Simulation summary

PBEsol ΔSCF on r²SCAN+rVV10 geometries run on InGaZnO₄ (amorphous, bare surface), surface Zn atom (bonded to 3 O, and to N of the adsorbate; 1.6 Å below the adsorbate-free surface's top heavy atom) beside intact adsorbed Sn(NMe2)4, at a coverage of 0.86/nm² (remark: its lab check passed, but had no case like this; one small patch, and a learned potential made the glass; its calibration, in a metal, may not carry over) finished: Zn 2p3/2 BE (vs. E_vac of the adsorbate-free surface, one-point calibration to experiment) = 1027.29 eV
HSE06 ΔSCF on r²SCAN+rVV10 geometries run on hydroxylated wurtzite ZnO(0001), with 5.6 bridging OH per nm², surface Zn atom (bonded to 4 O, and to N of the adsorbate; 0.7 Å below the adsorbate-free surface's top heavy atom) beside the adsorbed product of the step O-H* + Sn(NMe2)4 → O-Sn(NMe2)3* + HNMe2, coverage 0.92 per nm² (remark: its lab check passed, but had no case like this; the slab has an unscreened polarization field; the slab's own field lowers the top's lines by roughly 0.2 eV against the substrate's; its calibration, in a metal, may not carry over; the product may have lower forms) finished: Zn 2p3/2 BE (vs. E_vac of the adsorbate-free surface, one-point calibration to experiment) = 1024.20 eV